Simulation summary

We ran ωB97M-V//ωB97X-D3(BJ) on the gas-phase dissociation SnH2(SiH3)⁺ → SnH2⁺ (as loosely held pieces) + SiH3 (remark: not checked against measurements) and found that its energy change on dissociation at 0 K is 2.33 eV. We ran ωB97M-V//ωB97X-D3(BJ) on anion dissociation (MoCl(CO)5⁻ → Mo(CO)5⁻ + Cl, gas phase) (remark: not checked against measurements; far from the other functionals) and found that its energy change on dissociation at 0 K is 4.25 eV. When the gas-phase dissociation Si(iPr)Cl3⁺ → Si(iPr)Cl2⁺ + Cl is calculated with ωB97M-V//ωB97X-D3(BJ) (remark: not checked against measurements), the energy change on dissociation at 0 K is 2.14 eV. We ran ωB97M-V//ωB97X-D3(BJ) on the gas-phase dissociation In(dmae)⁺ → In⁺ + dmae (dmae: 2-dimethylaminoethoxo) (remark: not checked against measurements) and found that its energy change on dissociation at 0 K is 1.95 eV. We ran ωB97M-V//ωB97X-D3(BJ) on the gas-phase dissociation C2F5CH=CH2⁻ (much stretched) → C2F5 + C2H3⁻ (parent molecule: 3,3,4,4,4-pentafluoro-1-butene) (remark: not checked against measurements; the ion is at best metastable; a dipole-bound anion wouldn't show in this basis) and found that its energy change on dissociation at 0 K is 3.69 eV. When the gas-phase dissociation Ta(O)H⁺ → TaH⁺ + O is calculated with ωB97M-V//ωB97X-D3(BJ) (remark: not checked against measurements; a ground state's spin is unsure), the energy change on dissociation at 0 K is 7.39 eV. We ran ωB97M-V//ωB97X-D3(BJ) on the gas-phase dissociation Si(nBu)F2⁻ → SiF2 + nBu⁻ (remark: not checked against measurements) and found that its energy change on dissociation at 0 K is 3.26 eV. We ran ωB97M-V//ωB97X-D3(BJ) on the gas-phase dissociation TaCl3(OMe)⁺ → TaCl3⁺ + OCH3 (remark: not checked against measurements) and found that its energy change on dissociation at 0 K is 5.58 eV. We ran ωB97M-V//ωB97X-D3(BJ) on anion dissociation (CFClI⁻ → CFI⁻ + Cl, gas phase) (remark: not checked against measurements) and found that its energy change on dissociation at 0 K is 3.44 eV. When the gas-phase dissociation Hnacnac⁺ → CH3NHC(CH2)CHC(CH3)NCH3⁺ (rearranged) + H (parent molecule: N,N'-dimethyl-2,4-pentanediimine (enamine)) is calculated with ωB97M-V//ωB97X-D3(BJ) (remark: not checked against measurements), the energy change on dissociation at 0 K is 3.44 eV. We ran ωB97M-V//ωB97X-D3(BJ) on gas-phase cleavage of the parent ion FSO3H⁺ into the fragment ion HOSFO⁺ and atomic O (parent molecule: fluorosulfonic acid) (remark: not checked against measurements) and found that its energy change on dissociation at 0 K is 3.42 eV. When the gas-phase dissociation SiF3(Me-amd)⁻ → SiF3 + Me-amd⁻ (Me-amd: N,N'-dimethylacetamidinato) is calculated with ωB97M-V//ωB97X-D3(BJ) (remark: not checked against measurements; the ion is at best metastable; a dipole-bound anion wouldn't show in this basis), the energy change on dissociation at 0 K is 3.03 eV.